Simulation summary

[r2SCAN+rVV10] NbMoMn3P5 in P63mc: energy of formation = -0.70 eV/atom
[DFT (r2SCAN)] Ga4Sb2O9 in Pbam: volume = 12.8 Å³/atom
[r2SCAN+rVV10] Sc2SnO5 in P-1, no spin: energy of formation = -3.09 eV/atom
[DFT (r2SCAN)] Ti2GeO2 in C2/m: energy of formation = -2.18 eV/atom
[PET-MAD, harmonic, on a structure that the potential relaxed and DFT didn't] SrTiInSi2 in P21/m: lowest optical phonon at Γ (negative if imaginary) by a learned potential = 10 cm⁻¹, highest phonon at Γ without the LO shift by a learned potential = 448 cm⁻¹, lowest phonon among the waves that double the cell (negative if imaginary) by a learned potential = -80 cm⁻¹, most imaginary phonon (negative, or 0 if there is none) by a learned potential = -80 cm⁻¹, top of the phonon spectrum by a learned potential = 449 cm⁻¹
[r2SCAN+U] SrFe8Sc4V2O24 in P-3m1: volume = 12.0 Å³/atom
[r2SCAN+rVV10] Mo2S5 (dimolybdenum pentasulfide) in C2/m: energy of formation = -0.83 eV/atom
[DFT (r2SCAN)] MgB2C6 in P21/c, (001)-oriented surface: work function = 3.56 eV
[DFT (r2SCAN)] NiZnP2 in Cmcm, (021)-oriented surface, spin-restricted: work function = 4.83 eV
[DFT (r2SCAN)] Mn4Ni3Cu8Al in P4/mmm: volume = 12.0 Å³/atom
[r2SCAN+rVV10] MnAlO3(OH) in Pm, (10-1)-oriented surface (remark: may be polar): surface energy = 1.77 J/m2
[derived from r2SCAN and from the RPA on the volume (on r2SCAN's orbitals)] CsAg in Pm-3m: shrinkage by the RPA = 2.5 %
[DFT (r2SCAN)] LaMgNiN3 in P21/m: volume = 15.4 Å³/atom
[r2SCAN+rVV10] RhOSe in Iba2: volume = 14.4 Å³/atom
[DFT-PBEsol] YFe in Pnma, (102)-oriented surface, spin-restricted: surface energy = 1.52 J/m2
[DFT (r2SCAN)] MnFeN2 in I-42d, (110)-oriented surface: surface energy = 1.57 J/m2
[r2SCAN+rVV10] GaC3N5 in P1: density = 2.37 g/cm³, energy above competing phases = 90 meV/atom, cohesive energy = 5.66 eV/atom, states at Fermi level = 0.04 per eV per atom
[DFT (r2SCAN)] Al3C2 in P-3m1, spin-restricted: volume = 12.0 Å³/atom
[DFT (r2SCAN)] RuN2 in Pnnm: density = 7.96 g/cm³, energy above competing phases = 270 meV/atom, cohesive energy = 5.03 eV/atom, states at Fermi level = 0.34 per eV per atom
[DFT (r2SCAN)] Ba3CaGeN4 in P-1: volume = 19.4 Å³/atom
[DFT (r2SCAN)] LuScVFe3 in Cmc21: shear modulus = 61 GPa, Young's modulus = 152 GPa
[DFT (r2SCAN)] CaRh2O4 in Pnma: net moment = 0.00 μB/atom
[DFT (r2SCAN)] Li2SiO3 (dilithium metasilicate) in Cmc21: net moment = 0.00 μB/atom
[r2SCAN+U] InTiF4 in P21: energy of formation = -3.05 eV/atom
[r2SCAN+rVV10] KTaMoO6 in P4bm: density = 5.67 g/cm³, energy above competing phases = 52 meV/atom, cohesive energy = 6.13 eV/atom
[DFT (r2SCAN)] TiFeAl in Cmcm: density = 5.04 g/cm³, energy above competing phases = 20 meV/atom, cohesive energy = 4.66 eV/atom, states at Fermi level = 0.62 per eV per atom
[DFT (r2SCAN)] SrCoSb2S5 in P21/c: calculated band gap = 1.17 eV
[DFT-PBEsol] VSi4C5 in I-4: density = 3.49 g/cm³, energy above competing phases = 299 meV/atom, states at Fermi level = 0.36 per eV per atom
[r2SCAN+U] Ag3NiNbO5 in C2/m: density = 7.38 g/cm³, energy above competing phases = 114 meV/atom
[r2SCAN+U] VMoO3 in R-3: volume = 11.0 Å³/atom
[DFT (r2SCAN)] SiP2O7 in R-3: density = 2.89 g/cm³, energy above competing phases = 7 meV/atom, cohesive energy = 5.63 eV/atom; vs measured: SiP2O7 (AIII, monoclinic, P21/c): density = 3.046 g/cm³ (single crystal, X-ray density, X-ray diffraction)
[DFT (r2SCAN)] Fe9Sn in P-1: largest atomic moment = 2.82 μB, magnetisation = 2.18 T, size of the spin polarisation at Fermi level = 44 %, lead of parallel spins over the best other order = 101 meV per magnetic atom